## Ti₃Co₅ (Cmmm, orthorhombic), uniaxially strained by -0.5% along [001]
MACE-MPA-0 (machine-learned potential) results
energy relative to the unstrained cell: 0.170 meV/atom
uniaxial stress, positive in tension: -0.879 GPa

## Mg₄Nb₄FeRu₃Ni₄ (P4̄3m, cubic)
PET-OMat-S (machine-learned potential) results
volume: 14.7 Å³/atom

## CoNiInSb (Pmma, orthorhombic), (100) biaxial strain, ε_∥ = +3%, ε_⊥ = 0
LDA results
density of states within about 0.2 eV of the Fermi level: 0.811 states/eV per atom
spin polarisation near the Fermi level: -39.99 %
largest spin moment on one atom: 0.650 μB
energy relative to the unstrained cell: 22.08 meV/atom
mean in-plane stress, positive in tension: 6.874 GPa

## CoNi3Pd4 (R3m)
MACE-MPA-0 (machine-learned potential) results
shear modulus (Hill average): 71.57 GPa
Young's modulus (Hill average): 189.1 GPa
elastic constant C11: 287.3 GPa
elastic constant C12: 127.6 GPa
elastic constant C13: 108.9 GPa
elastic constant C33: 317.2 GPa